Simulation summary

At the HSE level, Ni at the Ga position in ZB GaAs (energetically preferred configuration in each charge state) shows a lowest principal value of the force dipole tensor at defect charge q = 0 (positive when it dilates the crystal) of -3.3 eV, an intermediate principal elastic dipole component, charge 0 (sign convention: positive = expansive) of -1.8 eV and an elastic dipole tensor, max. principal value (q = 0, > 0 for expansion) of -1.8 eV. At the TASK on r2SCAN geometries level, InSb (F-43m) at a substitutional Zn doping level of 4.5×10²⁰ cm⁻³ (In-site dopant fraction x = 3.12%) (without spin-orbit coupling, r2SCAN+rVV10 cell size and shape kept as before doping, periodically spaced neutral dopants) (remark: not checked against measurements) shows a ratio of free-hole concentration to dopant concentration of 1. According to r2SCAN + harmonic transition-state theory, one carbon atom introduced into the amorphous Ti47N33O20 structure (over-barrier hopping only, averaged over simulation cells) (remark: not checked against measurements; a site's energy may be too low, if the glass itself settled; a most stable site has a host atom moved to another place, and a lower one may have been missed; an unconverged hop may be higher; the chain of hops may not join up in DFT; for H in metallic glasses such barriers are mostly above the measured ones; a learned potential made the glass; may be off by several orders of magnitude) has a log₁₀ D (D in m²/s) at 25 °C of -85.9, a log₁₀ D (D in m²/s) at 100 °C of -70.0 and a log₁₀ D (D in m²/s) at 400 °C of -41.8. According to RPBE + harmonic transition-state theory on rescaled r2SCAN geometries and vibrations, N diffusing interstitially in tetragonal ruthenium oxide (RuO2) in P4_2/mnm, #136 (resting configuration: N substitutes for O and expels it, in N2 gas at 1 bar, ideal dilute solution without compound formation) (remark: not checked against measurements; run without spin, though r2SCAN would give the crystal moments) has a base-10 logarithm of the permeability in atoms per meter per second at 100 °C of -55.0, a base-10 logarithm of the permeability in atoms per meter per second at 400 °C of -22.3 and a base-10 logarithm of the permeability in atoms per meter per second at 800 °C of -7.0. At the r2SCAN ΔSCF level, the O atom (of those within 4 Å) whose 1s level changes most at an O vacancy holding two H (charge 0) in amorphous InGaZnO_x (In/Ga/Zn molar ratio 3/1/2) (remark: not checked against measurements; a learned potential made the glass; some sites include a lasting rearrangement of the glass) shows a site-averaged O 1s CLS (8 sites, site BE minus mean O BE in the defect-free film) of -0.09 eV, an O 1s core-level binding energy shift relative to the O average in the defect-free film (minimum over 8 sites) of -0.64 eV, an O 1s core-level binding energy shift relative to the O average in the defect-free film (maximum over 8 sites) of 0.48 eV and a 1-sigma scatter of the oxygen 1s core-electron binding energy shift (ΔCEBE) across 8 sites of 0.39 eV. According to a mean-field microkinetic model on rev-vdW-DF2 (worse than guessing on published processes), Ni2Al3 thermal ALD (Ni(PF3)4/purge/Al(N(CH3)2)3/purge/H2/purge) on the Al-terminated (10-11) surface of Ni2Al3 (doses: 10 Pa for 2 s then 100 Pa for 10 s then 100 Pa for 10 s, with 5 s purges) (remark: this model missed its lab check; no growth of Ni2Al3, with solid C favoured; that may be false, as this functional puts deposition too far uphill) has a net growth per cycle (GPC) of Al at 200 °C of 0.00 atoms/nm² and a net growth per cycle (GPC) of Ni at 200 °C of 0.00 atoms/nm². At the r2SCAN+rVV10 level, cation-codoped polar orthorhombic Hf0.5Zr0.5O2 containing Ba (3.12% of cation sites) and W (3.12% of cation sites) (stress-free, single Hf15Zr15BaWO64 special quasirandom structure, collective polarization reversal through the Pbcm intermediate with oxygen crossing the cation planes) shows an average displacement of the anions with respect to the cations of 0.700 angstrom and an effective charge of an anion over its travel of -2.04 e. According to r²SCAN, an In atom (bonded to 5 O; 2.87 Å from the defect) at interstitial H (charge +1; as a hydroxyl; nearest metals Ga at 2.5 Å, In at 2.6 Å, Ga at 2.6 Å, In at 2.7 Å and In at 2.9 Å) in amorphous In-Ga mixed oxide with a molar In-to-Ga ratio of 1:2 (remark: not checked against measurements; a learned potential made the glass; without the cell's charged background, about 0.2 eV higher per unit of positive charge; with the core hole its sign may differ) has an initial-state In 1s binding energy relative to the average for indium in the defect-free film of 0.33 eV and an initial-state In 1s core-level binding energy shift relative to the same atom in the defect-free structure of 0.01 eV.